Computed values

Within r2SCAN meta-GGA, CaMgSi2P4 in I-4 (remark: doubtful: the cell and its end members may not have kept one structure) is found to have a ΔE$_{mix}$ vs. I$\bar{4}$2d MgSiP$_2$ and I$\bar{4}$2d CaSiP$_2$ of 50.62 meV per atom.